Relaxed structures from a DFT study of these cases:
- an S vacancy with added Cl near the interface of amorphous Al2O3 on monolayer MoS2
- an S vacancy near the interface of amorphous Al2O3 on monolayer MoS2

They can include metastable forms and reference structures, such as a clean host or a free molecule. Learned potentials proposed many of the starting structures, and made any amorphous part.

A periodic cell (Al60ClH8Mo16O94S31, net moment 1 μB), relaxed in r2SCAN+rVV10:
210
Lattice="12.6898 0 0 0 10.9897 0 0 0 19.6064" pbc="T T T"
S 3.641 1.648 1.524
S 6.82 1.641 1.523
S 9.979 1.627 1.535
S 8.394 4.377 1.538
S 11.572 4.376 1.534
S 0.481 7.101 1.535
S 9.97 7.123 1.538
S 2.043 9.882 1.501
S 5.259 9.893 1.492
S 8.395 9.861 1.534
S 11.538 9.86 1.546
S 0.429 1.648 1.596
S 2.036 4.39 1.572
S 5.228 4.393 1.551
S 3.648 7.11 1.589
S 6.794 7.099 1.561
Mo 3.659 9.01 2.999
Mo 2.049 0.721 3.074
Mo 5.234 0.721 3.072
Mo 8.391 0.708 3.087
Mo 11.553 0.7 3.104
Mo 0.453 3.472 3.131
Mo 3.638 3.465 3.105
Mo 6.814 3.454 3.102
Mo 9.983 3.465 3.093
Mo 2.042 6.194 3.129
Mo 5.233 6.181 3.143
Mo 8.397 6.198 3.104
Mo 11.567 6.208 3.086
Mo 0.453 8.942 3.076
Mo 6.813 8.951 3.094
Mo 9.974 8.955 3.105
S 3.641 1.613 4.63
S 9.974 1.629 4.645
S 11.552 4.402 4.646
S 2.064 9.844 4.581
S 5.212 9.871 4.627
S 0.461 1.615 4.662
S 6.809 1.616 4.651
S 5.237 4.336 4.675
S 2.043 4.363 4.676
S 8.402 4.365 4.664
S 0.447 7.129 4.652
S 6.826 7.128 4.667
S 9.986 7.123 4.652
S 8.389 9.872 4.659
S 11.573 9.858 4.656
Cl 3.636 6.974 4.885
H 1.976 10.649 6.564
H 8.318 6.999 6.774
H 9.049 2.064 7.093
H 3.213 2.34 7.306
O 2.239 2.646 7.347
O 11.359 3.535 7.336
O 2.279 10.917 7.446
O 10.538 9.166 7.648
O 11.641 6.604 7.688
O 8.509 6.909 7.719
O 12.34 0.659 7.826
O 4.709 2.052 7.772
O 0.747 8.913 7.849
O 9.449 1.672 7.875
O 6.634 4.571 8.007
O 1.063 5.358 8.049
O 3.843 4.8 8.105
Al 11.993 4.915 8.116
Al 1.337 1.322 8.215
Al 11.252 2.051 8.183
Al 10.22 7.574 8.187
Al 11.99 9.89 8.21
Al 0.765 7.162 8.29
O 2.725 7.586 8.299
Al 5.239 3.619 8.401
O 4.542 9.902 8.432
Al 2.183 4.065 8.47
Al 2.518 9.39 8.46
Al 7.116 6.088 8.611
O 5.608 7.147 8.584
Al 5.148 0.624 8.69
Al 3.949 6.427 8.766
O 6.817 1.09 9.122
O 0.49 2.78 9.193
Al 8.532 1.42 9.397
Al 5.525 8.741 9.374
O 2.354 1.118 9.658
O 10.878 1.95 9.947
O 11.565 4.863 9.852
O 10.099 7.252 9.896
O 0.242 7.333 9.999
O 12.013 9.918 9.998
O 9.36 0.062 10.163
O 5.245 3.404 10.197
O 2.613 3.775 10.158
O 6.892 9.361 10.242
O 2.163 9.664 10.229
O 7.596 6.209 10.314
O 4.852 0.559 10.503
O 3.692 6.178 10.524
Al 1.6 2.393 10.646
O 8.011 2.592 10.637
Al 11.767 3.314 10.681
Al 11.221 0.305 10.812
Al 11.528 6.438 10.753
Al 6.193 1.939 10.864
O 4.654 8.579 10.898
Al 0.578 8.873 10.901
Al 3.12 0.16 10.952
Al 3.983 4.466 11.111
Al 8.232 10.123 11.088
Al 8.929 7.172 11.317
O 0.169 0.923 11.388
Al 3.421 7.573 11.642
O 0.482 3.26 11.835
Al 6.831 5.633 11.787
Al 5.628 9.966 11.754
O 9.165 8.859 11.852
O 7.053 0.199 11.996
O 10.548 3.566 12.03
O 2.609 1.688 12.142
Al 8.833 3.147 12.064
O 10.236 6.26 12.103
O 1.762 7.957 12.141
O 12.568 5.727 12.249
O 5.311 4.986 12.29
O 12.051 8.443 12.311
O 3.905 10.364 12.427
O 10.64 10.858 12.501
O 5.864 2.301 12.63
O 2.867 4.405 12.641
O 7.703 4.339 12.686
O 7.734 6.821 12.741
Al 0.753 1.557 12.915
Al 10.553 9.14 13.029
Al 0.998 4.454 13.092
Al 10.941 4.971 13.096
Al 0.462 7.196 13.134
O 8.819 1.828 13.204
O 6.208 9.044 13.195
O 4.01 7.15 13.325
Al 7.081 1.27 13.624
Al 3.206 2.727 13.618
Al 10.319 1.078 13.712
Al 6.083 3.841 13.694
O 1.415 0.055 13.801
Al 3.152 10.844 13.883
Al 3.382 5.617 14.023
O 12.001 1.576 14.086
O 1.476 2.88 14.136
Al 8.107 5.759 14.109
O 1.554 5.903 14.148
Al 4.915 8.413 14.177
O 12.179 4.374 14.307
O 9.637 4.834 14.316
O 4.334 3.91 14.488
O 9.469 8.674 14.472
O 3.745 1.317 14.666
O 12.095 7.18 14.667
O 6.878 2.643 14.827
O 6.554 5.279 14.812
Al 7.495 9.164 14.764
O 6.952 10.928 14.809
O 3.663 9.514 14.944
O 11.714 9.779 14.917
Al 0.262 10.977 15.111
O 9.778 0.46 15.22
Al 12.595 2.86 15.386
O 6.033 8.262 15.509
Al 0.063 5.672 15.665
O 8.464 6.603 15.723
O 3.645 5.895 15.822
Al 10.131 7.158 15.764
Al 9.917 4.375 16.039
Al 12.544 8.405 15.996
Al 10.04 9.827 16.031
O 10.809 2.847 16.231
O 1.15 9.659 16.219
O 0.51 1.325 16.264
Al 4.43 4.36 16.255
Al 4.09 1.463 16.418
O 11.015 5.702 16.403
O 8.255 9.648 16.436
O 0.683 4.145 16.479
Al 2.887 9.553 16.524
Al 7.032 2.781 16.594
Al 7.102 5.54 16.601
O 0.972 7.032 16.623
Al 7.076 0.047 16.652
Al 9.86 1.425 16.688
O 3.362 3.04 16.824
O 8.346 4.161 16.786
O 10.902 8.376 16.777
O 5.746 1.345 16.891
O 5.917 4.116 17.058
Al 2.644 6.644 17.123
O 3.019 0.227 17.215
O 8.17 1.467 17.151
Al 5.581 8.103 17.202
O 3.646 8.167 17.338
O 10.584 0.026 17.485
Al 1.975 3.85 17.622
Al 1.367 0.812 17.689
O 6.334 6.676 17.691
O 5.956 9.815 17.695
H 11.356 10.886 18.067
O 2.624 5.316 18.218
H 5.456 10.25 18.396
O 1.532 2.389 18.564
O 0.34 10.863 18.704
H 0.552 9.994 19.046
H 1.021 2.39 19.395

A periodic cell (Al60ClH8Mo16O94S31, charge +1), relaxed in r2SCAN+rVV10:
210
Lattice="12.6898 0 0 0 10.9897 0 0 0 19.6064" pbc="T T T"
S 3.575 1.605 1.515
S 6.74 1.59 1.509
S 9.911 1.581 1.509
S 1.968 4.346 1.542
S 5.162 4.347 1.517
S 8.325 4.329 1.506
S 11.506 4.327 1.504
S 0.411 7.062 1.489
S 6.732 7.063 1.516
S 9.904 7.082 1.498
S 2.021 9.83 1.517
S 5.143 9.831 1.519
S 8.318 9.821 1.507
S 11.48 9.824 1.51
S 0.373 1.604 1.578
S 3.579 7.075 1.556
Mo 11.498 6.168 3.049
Mo 0.395 8.904 3.041
Mo 1.989 0.683 3.072
Mo 5.158 0.681 3.075
Mo 8.322 0.665 3.066
Mo 11.489 0.659 3.079
Mo 0.387 3.436 3.11
Mo 3.571 3.435 3.083
Mo 6.744 3.416 3.077
Mo 9.916 3.42 3.065
Mo 5.176 6.148 3.091
Mo 1.967 6.161 3.08
Mo 8.332 6.159 3.067
Mo 3.582 8.925 3.086
Mo 6.736 8.906 3.071
Mo 9.908 8.91 3.069
S 0.388 1.585 4.644
S 3.574 1.594 4.628
S 6.748 1.585 4.634
S 9.908 1.586 4.623
S 5.169 4.319 4.646
S 8.337 4.328 4.633
S 11.48 4.363 4.62
S 0.378 7.087 4.615
S 6.761 7.078 4.634
S 9.921 7.08 4.616
S 1.963 9.822 4.585
S 5.165 9.846 4.636
S 8.325 9.825 4.632
S 11.505 9.812 4.624
S 1.978 4.346 4.65
Cl 3.571 7.078 4.727
H 1.883 10.599 6.601
H 8.351 6.983 6.774
H 9.162 2.298 7.198
H 3.26 2.355 7.294
O 2.281 2.655 7.316
O 11.383 3.563 7.324
O 2.308 10.911 7.412
O 10.563 9.182 7.629
O 11.659 6.626 7.679
O 8.53 6.917 7.722
O 12.38 0.668 7.816
O 4.738 2.06 7.754
O 0.771 8.93 7.836
O 9.513 1.745 7.904
O 6.65 4.586 7.994
O 1.083 5.375 8.038
O 3.856 4.809 8.098
Al 12.011 4.942 8.116
Al 1.386 1.327 8.19
Al 11.35 2.097 8.23
Al 10.24 7.595 8.191
Al 12.011 9.906 8.21
Al 0.791 7.18 8.291
O 2.751 7.598 8.281
Al 5.257 3.63 8.399
O 4.563 9.914 8.431
Al 2.19 4.065 8.462
Al 2.556 9.403 8.464
Al 7.132 6.097 8.617
O 5.625 7.158 8.583
Al 5.174 0.639 8.693
Al 3.965 6.434 8.77
O 6.842 1.111 9.117
O 0.519 2.782 9.134
Al 8.554 1.448 9.393
Al 5.548 8.751 9.379
O 2.389 1.129 9.639
O 11.582 4.891 9.852
O 10.115 7.279 9.898
O 10.946 1.976 9.99
O 0.264 7.353 9.994
O 12.034 9.931 9.993
O 9.389 0.093 10.156
O 5.254 3.412 10.19
O 2.612 3.777 10.153
O 6.916 9.379 10.239
O 2.19 9.675 10.225
O 7.612 6.222 10.318
O 4.875 0.572 10.502
O 3.699 6.187 10.523
Al 1.593 2.385 10.631
O 8.03 2.614 10.641
Al 11.744 3.375 10.732
Al 11.262 0.322 10.82
Al 11.545 6.475 10.76
Al 6.212 1.953 10.867
O 4.679 8.586 10.902
Al 0.604 8.892 10.902
Al 3.142 0.177 10.953
Al 3.986 4.471 11.107
Al 8.257 10.152 11.079
Al 8.939 7.197 11.321
O 0.236 0.906 11.384
Al 3.441 7.582 11.646
O 0.483 3.264 11.826
Al 6.841 5.653 11.793
Al 5.651 9.978 11.759
O 9.181 8.885 11.852
O 7.073 0.216 11.996
O 2.628 1.701 12.137
Al 8.833 3.168 12.078
O 10.539 3.613 12.056
O 10.253 6.299 12.11
O 1.782 7.973 12.141
O 12.581 5.74 12.247
O 5.322 4.995 12.283
O 12.068 8.452 12.303
O 3.926 10.377 12.427
O 10.671 10.875 12.5
O 5.883 2.318 12.632
O 2.876 4.416 12.639
O 7.711 4.363 12.703
O 7.743 6.844 12.745
Al 0.784 1.559 12.917
Al 10.571 9.152 13.026
Al 1.01 4.463 13.088
Al 10.949 5.017 13.115
Al 0.482 7.209 13.132
O 8.835 1.844 13.212
O 6.223 9.061 13.205
O 4.026 7.158 13.33
Al 7.095 1.285 13.629
Al 3.223 2.74 13.611
Al 10.335 1.09 13.712
Al 6.096 3.859 13.694
O 1.438 0.064 13.818
Al 3.174 10.855 13.885
Al 3.391 5.627 14.027
O 12.022 1.584 14.083
O 1.489 2.891 14.132
Al 8.108 5.79 14.123
O 1.566 5.913 14.148
Al 4.928 8.421 14.181
O 12.19 4.39 14.308
O 9.647 4.882 14.332
O 4.347 3.924 14.485
O 9.487 8.69 14.476
O 3.765 1.332 14.664
O 12.111 7.192 14.663
O 6.888 2.661 14.833
O 6.557 5.299 14.826
Al 7.505 9.179 14.767
O 6.969 10.945 14.814
O 3.667 9.519 14.947
O 11.738 9.788 14.913
Al 0.267 0.013 15.111
O 9.803 0.472 15.224
Al 12.609 2.877 15.383
O 6.045 8.274 15.516
Al 0.079 5.688 15.663
O 8.465 6.633 15.741
O 3.651 5.898 15.835
Al 10.138 7.174 15.773
Al 9.932 4.398 16.047
Al 12.557 8.42 15.987
Al 10.053 9.839 16.028
O 10.823 2.867 16.227
Al 4.458 4.371 16.246
O 0.518 1.343 16.27
O 1.148 9.692 16.271
Al 4.109 1.481 16.414
O 11.032 5.723 16.413
O 8.27 9.664 16.443
O 0.699 4.16 16.477
Al 2.896 9.563 16.527
Al 7.049 2.801 16.599
Al 7.114 5.563 16.615
O 0.99 7.055 16.619
Al 7.095 0.064 16.655
Al 9.874 1.447 16.684
O 3.384 3.058 16.831
O 8.361 4.183 16.797
O 10.919 8.395 16.781
O 5.761 1.359 16.901
O 5.933 4.134 17.074
Al 2.655 6.654 17.133
O 3.045 0.241 17.213
O 8.187 1.487 17.155
Al 5.594 8.123 17.208
O 3.659 8.182 17.35
O 10.602 0.053 17.492
Al 1.991 3.862 17.616
Al 1.384 0.807 17.68
O 6.345 6.698 17.714
O 5.975 9.837 17.709
H 11.349 10.935 18.101
O 2.607 5.335 18.244
H 5.387 10.314 18.304
O 1.545 2.392 18.562
H 0.466 9.901 18.742
O 0.434 10.858 18.786
H 0.977 2.415 19.351

A periodic cell (Al60ClH8Mo16O94S31, charge +1), relaxed in r2SCAN+rVV10:
210
Lattice="12.6898 0 0 0 10.9897 0 0 0 19.6064" pbc="T T T"
S 3.623 1.575 1.524
S 6.79 1.56 1.52
S 9.961 1.55 1.521
S 5.213 4.316 1.526
S 8.376 4.298 1.518
S 11.556 4.297 1.514
S 0.46 7.032 1.499
S 6.783 7.032 1.526
S 9.954 7.052 1.509
S 2.068 9.801 1.524
S 5.193 9.802 1.527
S 8.368 9.791 1.518
S 11.528 9.793 1.522
S 0.422 1.573 1.59
S 2.018 4.316 1.551
S 3.63 7.045 1.564
Mo 8.372 0.635 3.077
Mo 11.538 0.629 3.091
Mo 2.039 0.653 3.082
Mo 5.207 0.651 3.084
Mo 0.438 3.406 3.119
Mo 3.621 3.405 3.093
Mo 6.794 3.386 3.088
Mo 9.967 3.389 3.076
Mo 2.018 6.131 3.088
Mo 5.226 6.118 3.1
Mo 8.382 6.128 3.078
Mo 11.548 6.137 3.059
Mo 0.445 8.874 3.051
Mo 3.632 8.895 3.093
Mo 6.786 8.877 3.08
Mo 9.957 8.879 3.081
S 3.622 1.564 4.638
S 6.797 1.554 4.645
S 9.958 1.555 4.636
S 8.387 4.298 4.645
S 11.532 4.333 4.63
S 6.81 7.048 4.643
S 9.971 7.05 4.628
S 0.429 7.057 4.625
S 2.014 9.791 4.594
S 5.214 9.816 4.644
S 8.374 9.794 4.643
S 11.556 9.781 4.635
S 0.438 1.554 4.654
S 2.029 4.317 4.659
S 5.218 4.289 4.656
Cl 3.621 7.049 4.734
H 1.869 10.601 6.605
H 8.336 6.989 6.779
H 9.152 2.315 7.211
H 3.251 2.356 7.298
O 2.272 2.656 7.318
O 11.365 3.568 7.333
O 2.295 10.913 7.414
O 10.551 9.185 7.633
O 11.648 6.63 7.683
O 8.519 6.92 7.726
O 12.367 0.671 7.82
O 4.727 2.063 7.758
O 0.759 8.933 7.84
O 9.5 1.75 7.909
O 6.639 4.589 7.998
O 1.071 5.377 8.041
O 3.845 4.811 8.101
Al 11.999 4.946 8.121
Al 1.374 1.33 8.193
Al 11.338 2.101 8.237
Al 10.228 7.599 8.195
Al 11.999 9.909 8.214
Al 0.779 7.183 8.294
O 2.739 7.601 8.284
Al 5.246 3.633 8.404
O 4.551 9.917 8.434
Al 2.178 4.067 8.465
Al 2.544 9.405 8.467
Al 7.121 6.101 8.622
O 5.613 7.16 8.586
Al 5.162 0.641 8.697
Al 3.953 6.436 8.773
O 6.829 1.114 9.122
O 0.508 2.785 9.135
Al 8.541 1.452 9.397
Al 5.536 8.754 9.382
O 2.377 1.131 9.642
O 11.57 4.895 9.858
O 10.103 7.282 9.902
O 10.935 1.98 9.997
O 0.253 7.356 9.998
O 12.022 9.934 9.997
O 9.377 0.097 10.16
O 5.242 3.414 10.194
O 2.599 3.78 10.157
O 6.904 9.382 10.243
O 2.179 9.678 10.228
O 7.601 6.225 10.323
O 4.863 0.574 10.506
O 3.687 6.19 10.526
Al 1.58 2.387 10.634
O 8.018 2.618 10.645
Al 11.729 3.38 10.739
Al 11.251 0.325 10.824
Al 11.533 6.479 10.765
Al 6.2 1.956 10.871
O 4.668 8.588 10.905
Al 0.593 8.895 10.905
Al 3.13 0.18 10.956
Al 3.974 4.474 11.11
Al 8.245 10.155 11.083
Al 8.927 7.201 11.326
O 0.226 0.908 11.387
Al 3.429 7.585 11.649
O 0.471 3.266 11.83
Al 6.829 5.656 11.797
Al 5.638 9.981 11.762
O 9.168 8.889 11.856
O 7.06 0.219 11.999
O 2.616 1.704 12.141
Al 8.82 3.171 12.083
O 10.526 3.617 12.062
O 10.241 6.303 12.114
O 1.77 7.976 12.145
O 5.309 4.999 12.286
O 12.569 5.743 12.251
O 12.056 8.455 12.306
O 3.913 10.38 12.43
O 10.66 10.878 12.504
O 5.871 2.321 12.636
O 2.864 4.419 12.642
O 7.699 4.366 12.707
O 7.731 6.848 12.75
Al 0.772 1.562 12.921
Al 10.56 9.156 13.03
Al 0.997 4.465 13.091
Al 10.937 5.021 13.12
Al 0.471 7.212 13.136
O 8.823 1.846 13.217
O 6.21 9.065 13.208
O 4.014 7.16 13.333
Al 7.082 1.288 13.633
Al 3.211 2.743 13.614
Al 10.323 1.093 13.716
Al 6.084 3.862 13.698
O 1.426 0.067 13.822
Al 3.163 10.858 13.888
Al 3.379 5.63 14.03
O 12.01 1.587 14.087
O 1.477 2.894 14.135
Al 8.095 5.793 14.128
O 1.554 5.916 14.152
Al 4.916 8.424 14.185
O 12.178 4.393 14.312
O 9.635 4.887 14.337
O 4.335 3.927 14.488
O 9.475 8.693 14.481
O 3.753 1.335 14.666
O 12.099 7.194 14.667
O 6.876 2.664 14.837
O 6.544 5.303 14.83
Al 7.493 9.182 14.77
O 6.958 10.948 14.818
O 3.655 9.521 14.95
O 11.726 9.79 14.915
Al 0.255 0.015 15.115
O 9.792 0.474 15.229
Al 12.597 2.88 15.387
O 6.033 8.277 15.52
Al 0.067 5.691 15.667
O 8.452 6.636 15.746
O 3.638 5.901 15.839
Al 10.126 7.176 15.778
Al 12.545 8.422 15.99
Al 10.04 9.841 16.032
Al 9.92 4.401 16.052
O 10.811 2.87 16.231
Al 4.446 4.374 16.249
O 0.506 1.344 16.274
O 1.135 9.694 16.273
Al 4.098 1.484 16.416
O 11.02 5.726 16.418
O 8.258 9.668 16.447
O 0.687 4.162 16.481
Al 2.884 9.566 16.529
Al 7.037 2.804 16.603
Al 7.102 5.566 16.62
O 0.978 7.057 16.623
Al 7.083 0.068 16.658
Al 9.863 1.449 16.688
O 3.373 3.062 16.833
O 8.349 4.186 16.801
O 10.908 8.398 16.785
O 5.75 1.362 16.904
O 5.921 4.137 17.078
Al 2.643 6.657 17.137
O 3.034 0.243 17.215
O 8.176 1.49 17.159
Al 5.582 8.126 17.211
O 3.646 8.185 17.353
O 10.593 0.056 17.495
Al 1.98 3.865 17.62
Al 1.374 0.809 17.684
O 6.332 6.702 17.718
O 5.963 9.84 17.712
H 11.336 10.935 18.108
O 2.594 5.338 18.248
H 5.374 10.318 18.305
O 1.536 2.393 18.565
H 0.465 9.897 18.747
O 0.434 10.855 18.793
H 0.985 2.413 19.365

A periodic cell (Al60ClH8Mo16O94S31, charge -3, net moment 2 μB), relaxed in r2SCAN+rVV10:
210
Lattice="12.6898 0 0 0 10.9897 0 0 0 19.6064" pbc="T T T"
S 6.599 2.101 1.446
S 1.784 4.82 1.395
S 5.022 4.828 1.385
S 0.208 7.645 1.415
S 3.417 7.573 1.384
S 6.597 7.641 1.435
S 0.195 2.113 1.533
S 3.432 2.111 1.451
S 9.753 2.11 1.494
S 8.175 4.87 1.457
S 11.331 4.873 1.463
S 9.744 7.642 1.467
S 8.147 10.356 1.494
S 11.327 10.363 1.514
S 1.963 10.305 1.614
S 4.905 10.299 1.572
Mo 1.821 6.677 2.885
Mo 4.989 6.655 2.897
Mo 8.156 1.201 3.038
Mo 1.837 1.271 3.035
Mo 5.007 1.254 3.022
Mo 6.583 3.941 2.998
Mo 0.225 3.963 3.03
Mo 3.418 3.965 2.965
Mo 9.754 3.964 3.027
Mo 8.163 6.704 3.003
Mo 11.337 6.712 3.002
Mo 0.237 9.434 3.044
Mo 11.33 1.193 3.07
Mo 6.571 9.44 3.057
Mo 9.744 9.452 3.057
Mo 3.442 9.166 3.182
S 3.436 2.168 4.549
S 1.87 4.936 4.531
S 4.961 4.915 4.532
S 0.301 7.583 4.54
S 0.245 2.141 4.614
S 6.579 2.141 4.596
S 9.738 2.134 4.592
S 8.15 4.878 4.565
S 11.341 4.903 4.569
S 6.513 7.577 4.554
S 9.748 7.604 4.585
S 11.349 10.344 4.618
S 1.848 10.385 4.559
S 4.99 10.4 4.61
S 8.15 10.362 4.614
Cl 3.402 7.994 5.636
H 2.121 10.632 6.571
H 8.428 6.87 6.763
H 8.963 1.498 6.909
H 3.206 2.204 7.271
O 11.436 3.388 7.314
O 2.262 2.529 7.395
O 2.304 10.818 7.521
O 8.589 6.785 7.718
O 12.36 0.533 7.845
O 9.416 1.418 7.756
O 4.779 1.943 7.822
O 11.714 6.428 7.759
O 10.603 9.026 7.751
O 0.797 8.762 7.912
Al 11.168 1.872 8.028
O 6.745 4.443 8.054
O 3.969 4.705 8.076
O 1.135 5.215 8.096
Al 12.072 4.721 8.16
Al 10.298 7.411 8.207
Al 12.063 9.763 8.242
Al 1.34 1.216 8.271
Al 0.82 7.009 8.331
Al 5.343 3.502 8.402
Al 2.335 3.995 8.412
Al 2.564 9.245 8.42
O 4.63 9.799 8.446
O 2.75 7.436 8.499
Al 7.203 5.976 8.61
O 5.703 7.04 8.593
Al 5.248 0.505 8.683
Al 4.054 6.32 8.762
O 6.914 0.968 9.156
O 0.536 2.633 9.284
Al 8.662 1.312 9.4
Al 5.596 8.633 9.364
O 2.36 1.018 9.722
O 10.736 1.821 9.787
O 11.637 4.617 9.902
O 10.16 7.056 9.917
O 0.265 7.173 10.042
O 2.757 3.715 10.108
O 12.096 9.83 10.054
O 5.36 3.31 10.22
O 2.207 9.557 10.236
O 9.382 10.873 10.186
O 7.65 6.079 10.334
O 6.95 9.227 10.271
O 4.917 0.46 10.503
O 3.863 6.047 10.539
Al 1.76 2.4 10.646
O 8.091 2.451 10.663
Al 11.879 2.957 10.665
Al 11.585 6.198 10.749
Al 11.136 0.153 10.794
Al 3.186 0.032 10.928
Al 6.28 1.815 10.866
O 4.708 8.484 10.882
Al 0.635 8.717 10.906
Al 4.107 4.35 11.125
Al 8.277 9.96 11.138
Al 9.005 7.002 11.333
O 12.548 1.075 11.409
Al 3.497 7.45 11.61
O 0.631 3.204 11.845
Al 6.9 5.483 11.808
Al 5.678 9.837 11.759
O 9.239 8.689 11.869
O 7.109 0.057 12.028
O 2.629 1.572 12.141
Al 8.915 3.004 12.083
O 10.654 3.332 12.06
O 10.291 6.05 12.111
O 1.835 7.807 12.124
O 12.63 5.601 12.292
O 5.383 4.854 12.362
O 12.139 8.34 12.371
O 3.96 10.253 12.412
O 10.626 10.704 12.53
O 5.919 2.171 12.645
O 2.967 4.257 12.633
O 7.78 4.194 12.691
O 7.809 6.672 12.76
Al 0.757 1.506 12.881
Al 1.096 4.353 13.123
Al 11.027 4.772 13.098
Al 10.62 9.001 13.071
O 8.86 1.692 13.229
Al 0.545 7.067 13.151
O 6.266 8.909 13.201
O 4.097 7.037 13.275
Al 7.13 1.136 13.643
Al 10.365 0.952 13.727
Al 3.259 2.603 13.654
O 1.418 10.925 13.697
Al 6.111 3.7 13.756
Al 3.163 10.702 13.849
Al 3.536 5.476 13.991
O 12.044 1.457 14.111
Al 8.192 5.586 14.108
O 1.53 2.756 14.163
O 1.676 5.771 14.15
Al 4.975 8.27 14.186
O 12.261 4.245 14.345
O 9.711 4.641 14.323
O 9.522 8.516 14.498
O 3.782 1.154 14.643
O 4.354 3.783 14.566
O 12.211 7.047 14.7
O 6.92 2.493 14.849
O 6.637 5.135 14.803
Al 7.55 9.035 14.782
O 7.012 10.791 14.83
O 3.717 9.385 14.912
O 11.738 9.655 14.921
Al 0.317 10.833 15.064
O 9.826 0.344 15.243
Al 12.65 2.713 15.418
O 6.091 8.162 15.53
Al 0.112 5.53 15.701
O 3.83 5.905 15.719
O 8.529 6.428 15.731
Al 10.163 7.035 15.806
Al 12.614 8.263 16.02
Al 9.95 4.238 16.066
O 1.243 9.475 16.062
Al 10.108 9.709 16.051
O 0.579 1.153 16.251
O 10.86 2.717 16.271
Al 4.141 1.292 16.396
O 11.058 5.572 16.409
O 8.322 9.51 16.447
O 0.722 4.005 16.533
Al 4.321 4.311 16.467
Al 2.947 9.419 16.502
Al 7.039 2.632 16.619
Al 7.114 5.371 16.589
Al 9.903 1.293 16.726
O 1.053 6.857 16.676
Al 7.129 10.889 16.688
O 3.359 2.804 16.803
O 8.368 4.006 16.791
O 10.969 8.245 16.789
O 5.79 1.185 16.885
O 5.913 3.971 17.037
Al 2.771 6.537 17.02
O 3.06 0.07 17.189
O 8.208 1.328 17.17
Al 5.645 7.976 17.23
O 3.717 8.053 17.317
O 10.641 10.877 17.491
Al 2.023 3.627 17.637
Al 1.416 0.651 17.706
O 6.366 6.521 17.662
O 6.029 9.672 17.747
O 3.026 5.03 17.875
H 11.4 10.701 18.086
O 0.41 10.517 18.521
O 1.519 2.215 18.578
H 5.64 10.041 18.554
H 0.97 2.251 19.411
H 0.629 10.167 19.394
